First-principles data

Task: estimate the B3PW91 result for ScB3N4 (P-43m) (ordered P-42m structure) (remark: doubtful: a label or description may not fit the structure that was computed).
Answer: extinction coefficient at 193 nm 0.513

Q: What does HSE06 give for WTa2HfO10 (P4) (at 10 GPa) (remark: doubtful: two programs disagree under PBEsol)?
A: The extinction coefficient at 193 nm is 1.140.

Q: What does r2SCAN give for Cs2CAs2 (I4/mmm)?
A: The extinction coefficient at 193 nm is 0.882.

Task: estimate the PBEsol result for Cd3BeTeS3 (Amm2).
Answer: extinction coefficient at 193 nm 1.991